According to r²SCAN+rVV10, a single Ag adatom on bare wurtzite ZnO(10-10) (remark: this method missed its lab check on barriers) has an Ea for hopping along the second-fastest diffusion direction of 0.384 eV.